Simulation summary

formula  space group  method  crystal density [g/cm³]  energy relative to competing phases [meV atom⁻¹]  atomisation energy per atom [eV/atom]  DOS at the Fermi level [per eV per atom]
monoclinic Ta$_{7}$Si  P2/m, no. 10  r²SCAN  15.41  32  7.76  0.86
rhombohedral CoGe$_{7}$  R$\bar{3}$m, no. 166  r²SCAN  6.00  40  3.97  0.13